DFT results

trigonal In₅AlN₆ (P31m)
functional: PET-OMat-S (machine-learned potential)
formation energy per atom: -0.20 eV per atom